## Pt$_3$S$_8$ (space group R$\bar{3}$, No. 148)
GFN1-xTB (tight binding) results
near-Fermi-level density of states (DOS, window half-width ≈ 0.4 eV): 0.450 states/eV per atom
maximum phonon frequency at Γ (simulation cell): 557.8 cm⁻¹

## Sc$_3$HfZr$_2$Ni$_6$ (space group C2/m, No. 12), -1% equibiaxial strain in (001)
HSE06 hybrid DFT results
near-Fermi-level density of states (DOS, window half-width ≈ 0.4 eV): 0.537 states/eV per atom
strain energy per atom: 1.637 meV atom⁻¹
direction-averaged in-plane stress σ$_{ip}$ (positive for tension): -1.660 GPa

## Fe3GaSi2 (space group P6/mmm)
r2SCAN meta-GGA results
near-Fermi-level density of states (DOS, window half-width ≈ 0.4 eV): 0.349 states/eV per atom
maximum phonon frequency at Γ (simulation cell): 455.3 cm⁻¹
max. atomic spin moment m$_s$: 2.018 μ_B

## Zr$_4$Ta$_4$Se$_3$S (space group I4mm, No. 107), keeping the Ti$_4$Ta$_4$Se$_3$S lattice
rVV10 results
near-Fermi-level density of states (DOS, window half-width ≈ 0.4 eV): 0.528 states/eV per atom

## AuCu$_4$Sn$_3$ (space group Pmm2, No. 25)
r2SCAN+SOC results
near-Fermi-level density of states (DOS, window half-width ≈ 0.4 eV): 0.379 states/eV per atom

## NbFeIr6 (space group P-6m2)
SCAN results
remark: not the ground state
near-Fermi-level density of states (DOS, window half-width ≈ 0.4 eV): 0.657 states/eV per atom
spin polarisation in the vicinity of the Fermi level: 28.85 %
max. atomic spin moment m$_s$: 3.254 μ_B

## monoclinic SrCaY₂Au₄Zn₄ (space group C2/m, monoclinic)
r2SCAN+D3(BJ)-ATM results
remark: doubtful: the average over energy may be far from the value at the Fermi level itself, and can even change the other way
near-Fermi-level density of states (DOS, window half-width ≈ 0.4 eV): 0.583 states/eV per atom

## V$_4$Ir$_6$AlIn (space group I4/mmm, No. 139)
GGA-PBEsol results
near-Fermi-level density of states (DOS, window half-width ≈ 0.4 eV): 0.833 states/eV per atom
Hill-averaged shear modulus G$_H$: 124.5 GPa
Young's modulus E in the Hill approximation: 323.0 GPa
maximum phonon frequency at Γ (simulation cell): 315.0 cm⁻¹
Hill-averaged Poisson ratio: 0.297
longitudinal wave velocity of the polycrystalline aggregate: 5.397 km s⁻¹

## Ca$_2$AgPtIn$_4$ (space group Amm2, No. 38)
r2SCAN meta-GGA results
near-Fermi-level density of states (DOS, window half-width ≈ 0.4 eV): 0.358 states/eV per atom
maximum phonon frequency at Γ (simulation cell): 186.2 cm⁻¹
energy of mixing ΔE$_{mix}$ (reference states: CaPtIn$_2$ and CaAgIn$_2$, both in space group Cmcm): 12.79 meV atom⁻¹

## Ru$_2$CoNi$_2$ (space group C2/m, No. 12)
HSEsol results
remark: doubtful: the cell isn't fully relaxed
near-Fermi-level density of states (DOS, window half-width ≈ 0.4 eV): 0.549 states/eV per atom
spin polarisation in the vicinity of the Fermi level: -14.09 %
max. atomic spin moment m$_s$: 2.063 μ_B
energy of mixing ΔE$_{mix}$ (reference states: Ru$_2$Co$_3$ and Ru$_2$Ni$_3$, both in space group R$\bar{3}$m): 22.07 meV atom⁻¹

## Al$_5$N$_2$SbP$_2$ (space group Cm, No. 8)
SCAN+rVV10 results
near-Fermi-level density of states (DOS, window half-width ≈ 0.4 eV): 0.096 states/eV per atom

## Hf$_2$SnPtSe$_8$ (space group P2/m, No. 10), +1.2% uniaxial strain parallel to [100]
vdW-DF-cx results
near-Fermi-level density of states (DOS, window half-width ≈ 0.4 eV): 0.269 states/eV per atom

## KHg$_2$BSe$_2$S$_2$ (space group Pmn2$_1$, No. 31)
GGA-PBEsol results
remark: doubtful
near-Fermi-level density of states (DOS, window half-width ≈ 0.4 eV): 0.114 states/eV per atom

## VCu$_2$ (space group Cmcm, No. 63)
HSE06 hybrid DFT results
near-Fermi-level density of states (DOS, window half-width ≈ 0.4 eV): 0.430 states/eV per atom
maximum phonon frequency at Γ (simulation cell): 294.4 cm⁻¹

## Nb$_2$SeS$_3$ (space group P$\bar{3}$m1, No. 164)
rVV10 results
near-Fermi-level density of states (DOS, window half-width ≈ 0.4 eV): 0.560 states/eV per atom
Hill-averaged shear modulus G$_H$: 28.86 GPa
Young's modulus E in the Hill approximation: 71.27 GPa
elastic modulus C$_{11}$: 140.1 GPa
elastic modulus C$_{12}$: 30.24 GPa
elastic modulus C$_{13}$: 14.96 GPa

## Y$_2$TeSe$_3$ (space group P$\bar{4}$m2, No. 115)
HSE06 hybrid DFT results
near-Fermi-level density of states (DOS, window half-width ≈ 0.4 eV): 0.141 states/eV per atom
energy of mixing ΔE$_{mix}$ (reference states: YTe$_2$ and YSe$_2$, both in space group P4/nmm): 7.715 meV atom⁻¹

## Mo4Ir3Rh (space group I4/mmm)
GGA-PBEsol results
near-Fermi-level density of states (DOS, window half-width ≈ 0.4 eV): 0.618 states/eV per atom
Hill-averaged shear modulus G$_H$: 189.3 GPa
Young's modulus E in the Hill approximation: 476.9 GPa
maximum phonon frequency at Γ (simulation cell): 216.9 cm⁻¹
energy of mixing ΔE$_{mix}$ (reference states: MoIr and MoRh, both in space group P4/mmm): -3.070 meV atom⁻¹
Hill-averaged Poisson ratio: 0.259

## SrAuSi3 (space group Fmm2)
HSE12+SOC results
near-Fermi-level density of states (DOS, window half-width ≈ 0.4 eV): 0.178 states/eV per atom

## WTlOI$_4$ (space group C2/m, No. 12)
optB86b-vdW results
near-Fermi-level density of states (DOS, window half-width ≈ 0.4 eV): 0.527 states/eV per atom

## Ga$_2$NP (space group Cm, No. 8)
optB86b-vdW results
near-Fermi-level density of states (DOS, window half-width ≈ 0.4 eV): 0.075 states/eV per atom

## Sc$_6$Sn$_2$SiTe$_3$ (space group C2/m, No. 12), under 1 GPa
AM05 results
near-Fermi-level density of states (DOS, window half-width ≈ 0.4 eV): 0.342 states/eV per atom

## HgZn$_2$SeTe$_2$ (space group P2, No. 3)
WC results
near-Fermi-level density of states (DOS, window half-width ≈ 0.4 eV): 0.059 states/eV per atom

## Hf$_6$Ag$_5$Au (space group Cmm2, No. 35)
vdW-DF-cx results
near-Fermi-level density of states (DOS, window half-width ≈ 0.4 eV): 0.509 states/eV per atom

## Sc$_3$SiO (space group P4/mbm, No. 127)
GGA-PBEsol results
near-Fermi-level density of states (DOS, window half-width ≈ 0.4 eV): 0.637 states/eV per atom
Hill-averaged shear modulus G$_H$: 68.73 GPa
Young's modulus E in the Hill approximation: 173.2 GPa
elastic modulus C$_{11}$: 236.0 GPa
elastic modulus C$_{12}$: 63.64 GPa
elastic modulus C$_{13}$: 73.58 GPa

## Ta$_4$P$_4$TeSe$_3$ (space group C2, No. 5)
SG4 results
near-Fermi-level density of states (DOS, window half-width ≈ 0.4 eV): 0.439 states/eV per atom
energy of mixing ΔE$_{mix}$ (reference states: TaPSe and TaPTe, both in space group Immm): 17.33 meV atom⁻¹

## Sc$_4$TiVPd$_6$ (space group C2/m, No. 12)
r2SCAN+rVV10 results
remark: doubtful
near-Fermi-level density of states (DOS, window half-width ≈ 0.4 eV): 0.728 states/eV per atom
spin polarisation in the vicinity of the Fermi level: 4.80 %
max. atomic spin moment m$_s$: 2.662 μ_B

## PtIn2 (space group Fm-3m)
GGA-PBEsol results
remark: doubtful
near-Fermi-level density of states (DOS, window half-width ≈ 0.4 eV): 0.347 states/eV per atom

## PdTeSe (space group P2$_1$/c, No. 14), +0.8% uniaxial strain parallel to [010]
r2SCAN meta-GGA results
near-Fermi-level density of states (DOS, window half-width ≈ 0.4 eV): 0.513 states/eV per atom

## LaNb$_2$Ru$_3$ (space group P4/mmm, No. 123)
AM05 results
near-Fermi-level density of states (DOS, window half-width ≈ 0.4 eV): 0.681 states/eV per atom

## ZrTiTa2Si2 (space group I4mm)
HSE06 hybrid DFT results
near-Fermi-level density of states (DOS, window half-width ≈ 0.4 eV): 0.407 states/eV per atom
maximum phonon frequency at Γ (simulation cell): 402.6 cm⁻¹

## BaPt4Au (space group P-6m2)
HSE12s results
near-Fermi-level density of states (DOS, window half-width ≈ 0.4 eV): 0.506 states/eV per atom
maximum phonon frequency at Γ (simulation cell): 197.0 cm⁻¹
energy of mixing ΔE$_{mix}$ (reference states: BaPt$_5$ and BaAu$_5$, both in space group P6/mmm): -4.738 meV atom⁻¹

## Fr$_2$RhF$_5$ (space group P4/mmm, No. 123)
DFT-LDA results
near-Fermi-level density of states (DOS, window half-width ≈ 0.4 eV): 0.713 states/eV per atom
spin polarisation in the vicinity of the Fermi level: -4.88 %
max. atomic spin moment m$_s$: 0.115 μ_B